Computed values

Task: estimate the transition-state theory on PBEsol with r2SCAN+rVV10's prefactor result for an isolated ruthenium adatom on the (110) surface of copper subjected to 3% tensile biaxial strain (remark: not checked against measurements; the adatom is metastable, as it's lower once it enters or rearranges the surface).
Answer: k$_{hop}$ per path along the easiest direction (T = 25 °C) 390000 s⁻¹, k$_{hop}$ per path along the easiest direction (T = 100 °C) 9e+06 s⁻¹, k$_{hop}$ per path along the easiest direction (T = 250 °C) 3.2e+08 s⁻¹ and k$_{hop}$ per path along the easiest direction (T = 400 °C) 2.4e+09 s⁻¹

Q: What does transition-state theory on RPBE give for a single Ru adatom on Ru(0001) with a quarter monolayer of N (remark: not checked against measurements; functionals disagree on its spin; the added element's arrangement is assumed; the prefactor is assumed, and may be tenfold off)?
A: The k$_{hop}$ per path along the easiest direction (T = 25 °C) is 2.5e+08 s⁻¹, the k$_{hop}$ per path along the easiest direction (T = 100 °C) is 2.4e+09 s⁻¹, the k$_{hop}$ per path along the easiest direction (T = 250 °C) is 3.4e+10 s⁻¹ and the k$_{hop}$ per path along the easiest direction (T = 400 °C) is 1.6e+11 s⁻¹.

Q: What does transition-state theory on RPBE give for a lone C ad-atom on Al(111) (remark: the same calculation in r2SCAN+rVV10 missed its lab check on barriers; the prefactor is assumed, and may be tenfold off)?
A: The k$_{hop}$ per path along the easiest direction (T = 25 °C) is 3000 s⁻¹, the k$_{hop}$ per path along the easiest direction (T = 100 °C) is 280000 s⁻¹, the k$_{hop}$ per path along the easiest direction (T = 250 °C) is 5.4e+07 s⁻¹ and the k$_{hop}$ per path along the easiest direction (T = 400 °C) is 1.1e+09 s⁻¹.

Task: estimate the transition-state theory on r2SCAN+rVV10 with RPBE's prefactor result for a lone Hf ad-atom on Co(0001) (remark: this method missed its lab check on barriers).
Answer: k$_{hop}$ per path along the easiest direction (T = 25 °C) 2.8e+09 s⁻¹, k$_{hop}$ per path along the easiest direction (T = 100 °C) 9.9e+09 s⁻¹ and k$_{hop}$ per path along the easiest direction (T = 250 °C) 4.2e+10 s⁻¹